DFT results

r2SCAN run on wurtzite AlN with 16.7% Ga and 16.7% Gd on the cation sublattice, zero stress, one Al32Ga8Gd8N48 SQS supercell, coherent switching path through the planar layered-hexagonal structure (remark: not checked against measurements) finished: energy barrier to polarisation reversal, ΔE_b = 298.8 meV per formula unit, energy offset of the reversed-polarization state from the starting state, without dopant migration = 2.3 meV per formula unit
r2SCAN run on wurtzite GaN with 8.33% Mg and 4.17% Ta on the cation sublattice, zero pressure, single Ga42Mg4Ta2N48 SQS realization, lowest switching path found with all atoms free to move independently, 48 f.u. (remark: not checked against measurements) finished: energy barrier to polarisation reversal, ΔE_b = 105.2 meV per formula unit
HSE06 on r²SCAN+rVV10 geometries run on wurtzite GaN with 16.7% Mg and 16.7% Ge on the cation sublattice, zero stress, one Ga32Mg8Ge8N48 SQS supercell, coherent switching path through the planar layered-hexagonal structure (remark: not checked against measurements) finished: energy barrier to polarisation reversal, ΔE_b = 414.5 meV per formula unit
HSE06 on r²SCAN+rVV10 geometries run on wurtzite AlN with 8.33% Zn and 8.33% Zr on the cation sublattice, (0001) film, +2% biaxial strain, Al40Zn4Zr4N48 SQS cell, homogeneous polarization switching via the h-BN-like structure (remark: not checked against measurements) finished: energy barrier to polarisation reversal, ΔE_b = 228.3 meV per formula unit
LDA run on wurtzite Zn0.67Mg0.33O with Ce on 4.17% of the cation sites and compensating vacancies on 4.17% of the cation sites, stress-free, one quasi-random Zn28Mg16Ce2O48 cell, lowest unconstrained path found for polarization reversal in 48 formula units (remark: not checked against measurements) finished: energy barrier to polarisation reversal, ΔE_b = 28.4 meV per formula unit
r2SCAN run on polar orthorhombic (Pca21) Hf0.5Zr0.5O2 with Ca on 6.25% of the cation sites and compensating vacancies on 3.12% of the O sites, biaxially strained (0%) (111) film, single Hf15Zr15Ca2O62 SQS, coherent polarization reversal through the tetragonal structure (remark: not checked against measurements; the tetragonal structure is distorted) finished: energy barrier to polarisation reversal, ΔE_b = 47.1 meV per formula unit, energy offset of the reversed-polarization state from the starting state, without dopant migration = 39.2 meV per formula unit, P_s = ΔP/2 along the c axis = 42.4 μC cm⁻²
HSE06 on r²SCAN+rVV10 geometries run on O-doped wurtzite Al0.75Sc0.25N with O on 6.25% of anion sites and charge-compensating vacancies on 2.08% of cation sites, (0001) film, +2% biaxial strain, Al35Sc12N45O3 SQS cell, homogeneous polarization switching via the h-BN-like structure (remark: not checked against measurements) finished: energy barrier to polarisation reversal, ΔE_b = 164.1 meV per formula unit
PBEsol run on wurtzite GaN with Ca on 16.7% of the cation sites and Si on 16.7% of the cation sites, (0001) film at 0% biaxial strain, one quasi-random Ga32Ca8Si8N48 cell, lowest unconstrained path found for polarization reversal in 48 formula units (remark: not checked against measurements) finished: energy barrier to polarisation reversal, ΔE_b = 82.1 meV per formula unit
PBEsol run on Hf0.75Zr0.25O2 (Pca2₁) doped with Si at 3.12% of the cation sublattice, zero pressure, single Hf23Zr8SiO64 SQS realization, lowest switching path found with all atoms free to move independently, 32 f.u. (remark: not checked against measurements) finished: energy barrier to polarisation reversal, ΔE_b = 25.0 meV per formula unit
PBEsol run on wurtzite Al0.67Sc0.33N with Si on 4.17% of the cation sites and C on 4.17% of the anion sites, stress-free, one quasi-random Al30Sc16Si2C2N46 cell, uniform polarization reversal through the layered hexagonal structure (remark: not checked against measurements) finished: energy barrier to polarisation reversal, ΔE_b = 77.0 meV per formula unit, energy offset of the reversed-polarization state from the starting state, without dopant migration = 15.6 meV per formula unit, P_s = ΔP/2 along the c axis = 106.7 μC cm⁻²
r2SCAN run on polar orthorhombic (Pca21) HfO2 with Ce on 12.5% of the cation sites, (111) film at -2% biaxial strain, one quasi-random Hf28Ce4O64 cell, uniform polarization reversal through the tetragonal structure (remark: not checked against measurements; the tetragonal structure is distorted) finished: energy barrier to polarisation reversal, ΔE_b = 49.1 meV per formula unit, energy offset of the reversed-polarization state from the starting state, without dopant migration = 11.5 meV per formula unit, P_s = ΔP/2 along the c axis = 50.2 μC cm⁻²
LDA run on wurtzite AlN with 25% Be and 25% Si on the cation sublattice, zero pressure, single Al24Be12Si12N48 SQS realization, lowest switching path found with all atoms free to move independently, 48 f.u. (remark: not checked against measurements) finished: energy barrier to polarisation reversal, ΔE_b = 90.4 meV per formula unit
r²SCAN+rVV10 run on ZrO2 (Pca2₁) doped with Ti at 12.5% of the cation sublattice, (111) film biaxially strained by -2%, one Zr28Ti4O64 SQS, P reversal in 32 f.u., lowest path found, path unconstrained (remark: not checked against measurements) finished: energy barrier to polarisation reversal, ΔE_b = 17.3 meV per formula unit
r²SCAN+rVV10 run on polar orthorhombic (Pca21) Hf0.25Zr0.75O2 with Y on 6.25% of the cation sites and compensating vacancies on 1.56% of the O sites, zero pressure, single Zr23Hf7Y2O63 SQS realization, lowest switching path found with all atoms free to move independently, 32 f.u. (remark: not checked against measurements) finished: energy barrier to polarisation reversal, ΔE_b = 31.7 meV per formula unit
HSE06 on r²SCAN+rVV10 geometries run on polar orthorhombic (Pca21) HfO2 with Sc on 3.12% of the cation sites and H on 1.56% of the anion sites, zero pressure, single Hf31ScO63H SQS realization, uniform (no nucleation or domain walls) switching through the tetragonal phase (remark: not checked against measurements) finished: energy barrier to polarisation reversal, ΔE_b = 77.1 meV per formula unit
HSE06 on r²SCAN+rVV10 geometries run on wurtzite GaN with 8.33% Be and 8.33% Si on the cation sublattice, zero stress, one Ga40Be4Si4N48 SQS supercell, coherent switching path through the planar layered-hexagonal structure (remark: not checked against measurements) finished: energy barrier to polarisation reversal, ΔE_b = 457.7 meV per formula unit
PBEsol run on polar Pca2₁ HfO2 with cation-site fractions of 3.12% Y and 3.12% V, zero stress, single Hf30YVO64 SQS, homogeneous polarization switching via Pbcm, O ions crossing the cation planes (remark: not checked against measurements) finished: energy barrier to polarisation reversal, ΔE_b = 155.2 meV per formula unit, energy offset of the reversed-polarization state from the starting state, without dopant migration = -0.8 meV per formula unit, P_s = ΔP/2 along the c axis = 71.2 μC cm⁻²
HSE06 on r²SCAN+rVV10 geometries run on wurtzite GaN with Be on 25% of the cation sites and Sn on 25% of the cation sites, stress-free, one quasi-random Ga24Be12Sn12N48 cell, uniform polarization reversal through the layered hexagonal structure (remark: not checked against measurements) finished: energy barrier to polarisation reversal, ΔE_b = 354.0 meV per formula unit
r2SCAN run on wurtzite GaN with 4.17% Zn and 4.17% Sn on the cation sublattice, zero pressure, single Ga44Zn2Sn2N48 SQS realization, lowest switching path found with all atoms free to move independently, 48 f.u. (remark: not checked against measurements) finished: energy barrier to polarisation reversal, ΔE_b = 109.0 meV per formula unit
r²SCAN+rVV10 run on polar orthorhombic (Pca21) ZrO2 with Al on 12.5% of the cation sites and compensating vacancies on 3.12% of the O sites, (111) film at +2% biaxial strain, one quasi-random Zr28Al4O62 cell, uniform polarization reversal with oxygen crossing the cation planes, through Pbcm (remark: not checked against measurements; the polar phase is strongly distorted) finished: energy barrier to polarisation reversal, ΔE_b = 149.0 meV per formula unit, energy offset of the reversed-polarization state from the starting state, without dopant migration = 14.1 meV per formula unit, P_s = ΔP/2 along the c axis = 82.4 μC cm⁻², OOP spontaneous polarization = 46.4 μC cm⁻²
LDA run on wurtzite AlN with 8.33% Sr and 8.33% Si on the cation sublattice, zero stress, one Al40Sr4Si4N48 SQS supercell, coherent switching path through the planar layered-hexagonal structure (remark: not checked against measurements) finished: energy barrier to polarisation reversal, ΔE_b = 269.9 meV per formula unit, energy offset of the reversed-polarization state from the starting state, without dopant migration = 1.4 meV per formula unit, P_s = ΔP/2 along the c axis = 132.5 μC cm⁻²
r2SCAN run on O-deficient orthorhombic Pca2_1 Hf0.5Zr0.5O2 with uncompensated vacancies on 1.56% of the O sites, biaxially strained (-2%) (111) film, single Hf16Zr16O63 SQS, coherent polarization reversal through the tetragonal structure (remark: not checked against measurements) finished: energy barrier to polarisation reversal, ΔE_b = 50.3 meV per formula unit, energy offset of the reversed-polarization state from the starting state, without dopant migration = 2.8 meV per formula unit, P_s = ΔP/2 along the c axis = 56.7 μC cm⁻²
HSE06 on r²SCAN+rVV10 geometries run on ZrO2 (Pca2₁) doped with Ce at 12.5% of the cation sublattice, (001) film biaxially strained by 0%, one Zr28Ce4O64 SQS, P reversal in 32 f.u., lowest path found, path unconstrained (remark: not checked against measurements) finished: energy barrier to polarisation reversal, ΔE_b = 23.0 meV per formula unit
r²SCAN+rVV10 run on wurtzite GaN with 12.5% Sr and 12.5% Sn on the cation sublattice, zero pressure, single Ga36Sr6Sn6N48 SQS realization, lowest switching path found with all atoms free to move independently, 48 f.u. (remark: not checked against measurements) finished: energy barrier to polarisation reversal, ΔE_b = 79.3 meV per formula unit
r²SCAN+rVV10 run on wurtzite GaN with 8.33% Mg and 8.33% Si on the cation sublattice, (0001) film, 0% biaxial strain, Ga40Mg4Si4N48 SQS cell, homogeneous polarization switching via the h-BN-like structure (remark: not checked against measurements) finished: energy barrier to polarisation reversal, ΔE_b = 543.8 meV per formula unit, energy offset of the reversed-polarization state from the starting state, without dopant migration = 2.2 meV per formula unit, P_s = ΔP/2 along the c axis = 134.9 μC cm⁻²
LDA run on polar Pca2₁ HfO2 with cation-site fractions of 6.25% Ba and 6.25% W, zero pressure, single Hf28Ba2W2O64 SQS realization, lowest switching path found with all atoms free to move independently, 32 f.u. (remark: not checked against measurements; the path passes a structure below both polar states; the saddle is unconfirmed) finished: energy barrier to polarisation reversal, ΔE_b = 13.3 meV per formula unit
PBEsol run on Al,Gd-codoped polar orthorhombic (Pca2_1) Hf0.5Zr0.5O2 with Al on 6.25% and Gd on 6.25% of the cation sites and compensating vacancies on 3.12% of the O sites, zero pressure, single Hf14Zr14Al2Gd2O62 SQS realization, lowest switching path found with all atoms free to move independently, 32 f.u. (remark: not checked against measurements) finished: energy barrier to polarisation reversal, ΔE_b = 45.2 meV per formula unit
LDA run on o-HfO2 (Pca2_1) anion-doped with S on 1.56% of the anion sublattice, stress-free Hf32O63S supercell, lowest-barrier unconstrained polarization reversal pathway found in 32 f.u. (remark: not checked against measurements) finished: energy barrier to polarisation reversal, ΔE_b = 46.8 meV per formula unit
r2SCAN run on polar orthorhombic (Pca21) HfO2 with In on 6.25% of the cation sites and compensating vacancies on 1.56% of the O sites, (111) film at 0% biaxial strain, one quasi-random Hf30In2O63 cell, uniform polarization reversal with the polar and spacer layers swapping roles (remark: not checked against measurements; another path to the same state is lower) finished: energy barrier to polarisation reversal, ΔE_b = 69.5 meV per formula unit
LDA run on N,H-codoped polar orthorhombic HfO2 (Pca2_1) with N on 3.12% and H on 3.12% of the anion sites, free of stress, Hf32O60N2H2 per cell, coherent 180° polarization switching through the tetragonal (t) phase (remark: not checked against measurements) finished: energy barrier to polarisation reversal, ΔE_b = 70.6 meV per formula unit, energy offset of the reversed-polarization state from the starting state, without dopant migration = 15.4 meV per formula unit, P_s = ΔP/2 along the c axis = 53.2 μC cm⁻²
LDA run on wurtzite ZnO with 25% Na and 25% In on the cation sublattice, zero stress, one Zn24Na12In12O48 SQS supercell, coherent switching path through the planar layered-hexagonal structure (remark: not checked against measurements) finished: energy barrier to polarisation reversal, ΔE_b = 18.8 meV per formula unit, energy offset of the reversed-polarization state from the starting state, without dopant migration = -4.7 meV per formula unit
PBEsol run on polar orthorhombic (Pca21) Hf0.5Zr0.5O2 with Y on 6.25% of the cation sites and Ta on 6.25% of the cation sites, (001) film at 0% biaxial strain, one quasi-random Hf14Zr14Y2Ta2O64 cell, uniform polarization reversal with oxygen crossing the cation planes, through Pbcm (remark: not checked against measurements) finished: energy barrier to polarisation reversal, ΔE_b = 150.1 meV per formula unit, energy offset of the reversed-polarization state from the starting state, without dopant migration = 0.0 meV per formula unit, P_s = ΔP/2 along the c axis = 67.3 μC cm⁻²